Calculated properties

low-density non-crystalline InGaZnO₄ (mass density 5.53 g/cm³), O atom (bonded to 1 In, 1 Ga and 1 Zn; 3.84 Å from the defect) at interstitial H (charge -1; as H on metal; nearest metals Zn at 1.7 Å, In at 1.9 Å, Zn at 3.0 Å, Ga at 3.3 Å and Ga at 3.5 Å) by LAK on r²SCAN geometries (remark: such values missed their lab check; a learned potential made the glass; usually not the lowest form at this charge) -> ¹⁷O quadrupolar coupling constant C_Q 4.48 MHz